DFT results

optB88-vdW//rev-vdW-DF2 predicts that the reaction Ir(EtCp)(cod)* → Ir(EtCp)* + cod* on Ir(100) (cod: 1,5-cyclooctadiene) (remark: the same calculation in rev-vdW-DF2 missed its lab check; only an estimate, as no saddle converged) has an intrinsic activation energy of the surface step, from the adsorbed reactant of 3.01 eV and a saddle-point energy with respect to the gaseous reactant of 1.17 eV.